ZnNiLa2C [#123]
functional: r²SCAN+SOC
density of states within about 0.4 eV of the Fermi level: 0.773 states/eV per atom

AlPdPt2 [#127]
functional: r²SCAN+SOC
density of states within about 0.4 eV of the Fermi level: 0.550 states/eV per atom

Mo2V2SSe7 [#156]
functional: r²SCAN+rVV10
density of states within about 0.4 eV of the Fermi level: 0.144 states/eV per atom
spin polarisation near the Fermi level: -27.70 %
largest spin moment on one atom: 1.086 μB

BaCaMg2 [C2/m]
functional: TM
density of states within about 0.4 eV of the Fermi level: 0.909 states/eV per atom

Ta2W2S7Se [P3m1]
functional: OFR2
density of states within about 0.4 eV of the Fermi level: 0.438 states/eV per atom

ZrTi3Te8 [R-3m]
functional: r²SCAN+D3(BJ)
remark: doubtful
density of states within about 0.4 eV of the Fermi level: 0.388 states/eV per atom

Ni3Cu3Li2 [#69]
functional: PBEsol+SOC
density of states within about 0.4 eV of the Fermi level: 0.907 states/eV per atom

RhYSi [#129]
functional: r²SCAN+SOC
density of states within about 0.4 eV of the Fermi level: 0.614 states/eV per atom

Mn4Mg4Si3Ge [#107]
functional: PBEsol+SOC
remark: not the ground state
density of states within about 0.4 eV of the Fermi level: 0.567 states/eV per atom
largest spin moment on one atom: 2.047 μB
largest orbital moment on one atom, in size: 0.023 μB

Al6Cu2RhPt3 [#107]
functional: DFT-PBEsol
density of states within about 0.4 eV of the Fermi level: 0.348 states/eV per atom
highest zone-centre vibration of the computed cell: 342.4 cm⁻¹

Sn2GaAlZn4Ba2 [#38]
functional: optB88-vdW
density of states within about 0.4 eV of the Fermi level: 0.346 states/eV per atom

Ag10SiGe [#44]
functional: DFT (r2SCAN)
density of states within about 0.4 eV of the Fermi level: 0.319 states/eV per atom
highest zone-centre vibration of the computed cell: 177.8 cm⁻¹
energy of mixing from Ag5Si and Ag5Ge in the P-62m structure: 0.601 meV/atom

Ta2NbN3 [P-62c]
functional: DFT-PBEsol
density of states within about 0.4 eV of the Fermi level: 0.137 states/eV per atom
shear modulus (Hill average): 191.8 GPa
Young's modulus (Hill average): 479.4 GPa
highest zone-centre vibration of the computed cell: 686.4 cm⁻¹
energy of mixing from TaN and NbN in the P-62m structure: 0.095 meV/atom
Poisson's ratio (Hill average): 0.250

4Hb-TaS2 [#194], -1% biaxial strain in the (0001) plane
functional: optB88-vdW
density of states within about 0.4 eV of the Fermi level: 0.536 states/eV per atom
energy relative to the unstrained cell: 2.826 meV/atom
mean in-plane stress, positive in tension: -2.388 GPa

PtLaSb [#63]
functional: DFT-PBEsol
density of states within about 0.4 eV of the Fermi level: 0.455 states/eV per atom
highest zone-centre vibration of the computed cell: 199.1 cm⁻¹

Nb2WMoS4Se4 [#25]
functional: DFT (LDA)
density of states within about 0.4 eV of the Fermi level: 0.469 states/eV per atom